DFT results

Si dangling bond back-bonded to three O atoms near the interface of SiO2 on Si0.75Ge0.25(110) strained to Si, 4.3 Å into the amorphous SiO2 from interface 2, total charge 0, reaction: Si-H + NH3 → Si-NH2 + H2 by HSE06 (remark: one path at one site in one model; an end point may not be fully relaxed; may include a change elsewhere in the stack; the path dips below its end; not checked against measurements) → energy of the reaction end point, taking the isolated charge-neutral passivated site plus NH3(g) as zero 0.27 eV